Calculated properties

* Ge(SiH$_3$)$_2$(OH)-SiH$_3$ + H$_2$O$_2$ reaction in water (Ge–Si bond oxidation, cluster model of SiGe), 3 additional explicit water molecules, 1 M etchant, stepwise oxidation: ωB97M-V/SMD//B3LYP-D4 (remark: this method missed its lab check) electronic energy of the fourth transition state relative to the separated reactants (Ge-O forms and O-O breaks) 19.1 kJ/mol
* monoclinic gallium oxide, $\mathrm{Fe_{Ga}}$–$\mathrm{S_{O}}$ complex, charge +2, spin 5/2, on the O site with 3 Ga at a mean 1.91 Å and the Ga site with 6 O at a mean 2.00 Å, about C1 symmetry, nucleus: O with 3 Ga at 1.89 to 2.07 Å and 1 Fe at 2.10 Å, 2.1 Å from the atom with the most spin: r2SCAN on HSE06 geometries (remark: in a test radical the isotropic part was over 25% off the all-electron value) isotropic ¹⁷O HFCC -10.6 MHz, anisotropic ¹⁷O hyperfine coupling constant b (A∥ = a + 2b) -2.34 MHz
* hexagonal La2O3 [P-3m1], F on O's site next to Ge on La's site, charge +1, spin 1/2, on the O site with 6 La at a mean 2.73 Å, about Cs symmetry, nucleus: La with 7 O at 2.36 to 2.78 Å, 3.92 Å from the atom with the most spin, mean of 2 alike: HSE (remark: this charge is never the stable one; the isotropic part lacks core polarization) isotropic hyperfine constant a$_{iso}$ of ¹³⁹La 9.32 MHz, axial component T of the ¹³⁹La A-tensor (A∥ = a$_{iso}$ + 2T) 1.33 MHz
* a shorted capacitor of polar (Pca21) Hf0.5Zr0.5O2 (111) between Pt(111) electrodes, 6 cation planes thick, ordered alloy, fcc Pt strained to fit the film, abrupt single-domain model, polarization counted from cubic fluorite, with 1 O added for each outermost cation at its top interface, polarized away from the top interface: PBEsol with a finer k-mesh on r2SCAN+rVV10 geometries (remark: the same calculation in HSE06 missed its lab check; an electrode reconstructed) electron injection barrier at the electrode from which the polarization points away 2.68 eV, electron barrier height for polarization directed toward the interface 2.13 eV, hole barrier height for polarization directed away from the interface 1.32 eV, hole injection barrier at the electrode to which the polarization points 1.88 eV
* missing In atom near the interface of Al$_2$O$_3$ on In$_{0.5}$Ga$_{0.5}$As(001) terminated by cations, 6.4 Å into the In0.5Ga0.5As from interface 2, the lower cation-terminated (001) face of In0.5Ga0.5As against Al2O3, at a site bonded to 4 As: TASK (remark: one site in one model; the defect moves or rebonds away from this site; the same calculation in HSE06 missed its lab check) U_eff (q = +2) -1.00 eV, U_eff (q = +1) 1.21 eV, U_eff (q = 0) -0.76 eV, U_eff (q = -1) 0.42 eV
* a-AlOF, ligand transfer F* + SiHCl(CH3)2 → H* + SiFCl(CH3)2, which hands H to a top Al atom (originally bonded to 4 F and 2 O), lateral cell area of 1.39 nm²: rev-vdW-DF2//r2SCAN+rVV10 (remark: r2SCAN+rVV10 missed its lab check on barriers; a lower path may exist; includes a rearrangement after desorption; one site of one small amorphous model; the barrier may be largely the molecule's release from another site; the starting site has a lower form) overall energy barrier, desorption included (largest energy rise from any state to any later state) 1.74 eV
* pseudomorphic Al$_{0.25}$Ga$_{0.75}$N layer on a GaN(0001) substrate, N atom (bonded to 4 Ga at 1.94 to 1.97 Å; 5.1 Å from the defect's centre; 1.0 Å into the Al0.25Ga0.75N from the interface at the Ga face (0001) of GaN) at an N vacancy (charge +1; 6.1 Å into the Al0.25Ga0.75N from the interface at the Ga face (0001) of GaN) in a stack: HSE06 ΔSCF (remark: atoms' shifts narrowly missed their lab check; one small model of the interface; the alloy is an ordered stand-in) E$_B$(N 1s, with defect) − E$_B$(N 1s, same atom without defect) 0.35 eV
* β-Si$_3$N$_4$(0001) bearing 6.0 NH$_2$ groups and 6.0 NH groups per nm², reaction N-H* + MnCp2 → N-Mn(C5H5)* + CpH (first ligand exchange), 1.50 nm² slab cell: r2SCAN+rVV10 (remark: this method missed its lab check on barriers) activation energy with respect to the adsorbed reactant 1.27 eV, E$_{TS}$ − E(separated reactants) 0.42 eV, E$_b$,rev referenced to the adsorbed products 0.32 eV, overall activation energy, largest rise from any state to a later one, with desorption included 1.27 eV